Computed values

formula, symmetry, case, theory, remark, isotropic ²⁹Si hyperfine coupling a [MHz], axial ²⁹Si hyperfine coupling b (A∥ = a + 2b) [MHz]
3C-SiC, -, "Si-site Fe (Fe_Si), 3C polytype, charge 0, spin 2, about C3v symmetry, nucleus: Si with 4 C at 1.88 to 1.89 Å, 3.07 Å from the atom with the most spin, mean of 3 alike", HSE06, may be spin-contaminated; the isotropic part lacks core polarization, -3.70, -0.49
diamond cubic Si, Fd-3m, "Zn on Si's site next to interstitial Na, charge 0, spin 1/2, about Cs symmetry, nucleus: Si with 3 Si at 2.33 to 2.40 Å, 1 Zn at 2.45 Å and 1 Na at 2.73 Å, 4.02 Å from the atom with the most spin, mean of 2 alike", r2SCAN on HSE06 geometries, "probably depends on the cell's size; rough, as it's sensitive to the k-mesh; the isotropic part lacks core polarization", -7.80, -3.66